Compound & Symmetry & Case & Theory & Remark & Result \\
\hline
Ti3N2 & R3m & on the lattice of Hf3N2 & HSE06 hybrid DFT & - & theoretical E$_{gap}$ 0.00 eV \\
CrGe$_{4}$ & Im-3m, cubic & - & AM05 & without LO-TO splitting & highest Γ-point phonon frequency 340 cm⁻¹ \\
LaAuSe$_{2}$ & Pnnm, orthorhombic & -1.5% isotropic strain within the (010) plane & PET-OMat-S+D3(BJ) (machine-learned potential) & - & strain energy E$_{s}$ 1.128 meV per atom; half-trace of the in-plane stress tensor (compression negative) -0.467 GPa \\
La$_{3}$Pt$_{6}$CuAu$_{2}$ & C2/m, monoclinic & - & DFT (PBEsol) & - & density of electronic states g(E) within roughly 0.4 eV on either side of the Fermi level 0.313 states/eV per atom; arithmetic mean of the Voigt and Reuss shear moduli 27.59 GPa; Young's modulus E in the Hill approximation 77.88 GPa; maximum zone-centre phonon frequency ω$_{max}$ of the modelled cell 170.6 cm⁻¹; energy relative to the composition-weighted average of LaPt$_{2}$Au and LaPt$_{2}$Cu in their P4/mmm forms 3.551 meV per atom; Poisson's ratio (Voigt–Reuss–Hill average) 0.411 \\